[HSE06 + spin-orbit coupling] calcium palladium telluride CaPdTe (P6_3/mmc): intrinsic Seebeck coefficient at 300 K with DOS scattering = -93 μV/K, intrinsic Seebeck coefficient at 600 K with DOS scattering = -50 μV/K, intrinsic Seebeck coefficient at 900 K with DOS scattering = 6 μV/K
[HSE06 + spin-orbit coupling] PtSi3P2 (P1): intrinsic Seebeck coefficient at 600 K with DOS scattering = -580 μV/K, intrinsic Seebeck coefficient at 900 K with DOS scattering = -444 μV/K
[r²SCAN+U + spin-orbit coupling] barium nickel platinum oxide Ba2NiPtO6 (P-3m1) (remark: The undoped crystal's own electrons and holes change the coefficient by 10 μV/K or more up to 10¹⁹ per cm³ at 900 K, and the second set's often at heavier doping and lower temperature too. Those values, of which some even have their sign reversed, hang on the gap, and on giving electrons and holes the same relaxation time. HSE06 gives these bands a gap of 2.47 eV; The holes are so heavy that they may hop rather than move in bands, which the calculation assumes): intrinsic Seebeck coefficient at 600 K with DOS scattering = -971 μV/K, intrinsic Seebeck coefficient at 900 K with DOS scattering = -631 μV/K
[r²SCAN + spin-orbit coupling] Sr3Mg2Cu2Sb4 (P-3m1) (remark: The undoped crystal's own electrons and holes change the coefficient by 10 μV/K or more up to 10¹⁸ per cm³ at 600 K and up to 10¹⁹ at 900 K, and the second set's often at heavier doping and lower temperature too. Those values hang on the gap, and on giving electrons and holes the same relaxation time. r2SCAN usually makes a gap too narrow. HSE06 gives these bands a gap of 0.60 eV): intrinsic Seebeck coefficient at 300 K with DOS scattering = 574 μV/K, intrinsic Seebeck coefficient at 600 K with DOS scattering = 297 μV/K, intrinsic Seebeck coefficient at 900 K with DOS scattering = 206 μV/K
[r²SCAN + spin-orbit coupling] intermetallic BaSn (Cmcm) (remark: The undoped crystal's own electrons and holes change the coefficient by 10 μV/K or more up to 10²⁰ per cm³ at 300 K, up to 10²⁰ at 600 K and up to 10²¹ at 900 K, and the second set's often at heavier doping and lower temperature too. Those values, of which some even have their sign reversed, hang on the overlap, and on giving electrons and holes the same relaxation time. r2SCAN can close a real gap. HSE06 gives these bands no gap): intrinsic Seebeck coefficient at 300 K with DOS scattering = 20 μV/K, intrinsic Seebeck coefficient at 600 K with DOS scattering = 43 μV/K, intrinsic Seebeck coefficient at 900 K with DOS scattering = 46 μV/K
[r²SCAN + spin-orbit coupling] strontium rhodium niobium oxide Sr4RhNbO8 (Cmmm): intrinsic Seebeck coefficient at 900 K with DOS scattering = -988 μV/K
[r²SCAN + spin-orbit coupling] Ba2Bi2O7 (Imma) (remark: The undoped crystal's own electrons and holes change the coefficient by 10 μV/K or more up to 10¹⁸ per cm³ at 600 K and up to 10²⁰ at 900 K, and the second set's often at heavier doping and lower temperature too. Those values, of which some even have their sign reversed, hang on the gap, and on giving electrons and holes the same relaxation time. r2SCAN usually makes a gap too narrow. HSE06 gives these bands a gap of 1.47 eV): intrinsic Seebeck coefficient at 600 K with DOS scattering = -513 μV/K, intrinsic Seebeck coefficient at 900 K with DOS scattering = -340 μV/K
[HSE06 + spin-orbit coupling] CdI2-type HfTe2: intrinsic Seebeck coefficient at 300 K with DOS scattering = 26 μV/K, intrinsic Seebeck coefficient at 600 K with DOS scattering = 51 μV/K, intrinsic Seebeck coefficient at 900 K with DOS scattering = 50 μV/K
[r²SCAN + spin-orbit coupling] Cu2ZnSiTe2S2 (C2) (remark: The undoped crystal's own electrons and holes change the coefficient by 10 μV/K or more up to 10¹⁸ per cm³ at 900 K, and the second set's often at heavier doping and lower temperature too. Those values hang on the gap, and on giving electrons and holes the same relaxation time. r2SCAN usually makes a gap too narrow. HSE06 gives these bands a gap of 1.66 eV): intrinsic Seebeck coefficient at 600 K with DOS scattering = -838 μV/K, intrinsic Seebeck coefficient at 900 K with DOS scattering = -564 μV/K
[HSE06 + spin-orbit coupling] BaCuAs (P63/mmc): intrinsic Seebeck coefficient at 300 K with DOS scattering = 192 μV/K, intrinsic Seebeck coefficient at 600 K with DOS scattering = 111 μV/K, intrinsic Seebeck coefficient at 900 K with DOS scattering = 91 μV/K
[r²SCAN + spin-orbit coupling] CdGeAsP (Cc) (remark: The undoped crystal's own electrons and holes change the coefficient by 10 μV/K or more up to 10¹⁸ per cm³ at 900 K, and the second set's often at heavier doping and lower temperature too. Those values hang on the gap, and on giving electrons and holes the same relaxation time. r2SCAN usually makes a gap too narrow. HSE06 gives these bands a gap of 1.06 eV): intrinsic Seebeck coefficient at 600 K with DOS scattering = -533 μV/K, intrinsic Seebeck coefficient at 900 K with DOS scattering = -348 μV/K
[r²SCAN + spin-orbit coupling] Sr6Cu(CN2)2N3 (P2_1/c) (remark: The undoped crystal's own electrons and holes change the coefficient by 10 μV/K or more up to 10¹⁸ per cm³ at 900 K, and the second set's often at heavier doping and lower temperature too. Those values hang on the gap, and on giving electrons and holes the same relaxation time. r2SCAN usually makes a gap too narrow. HSE06 gives these bands a gap of 2.31 eV; The holes are so heavy that they may hop rather than move in bands, which the calculation assumes): intrinsic Seebeck coefficient at 900 K with DOS scattering = -854 μV/K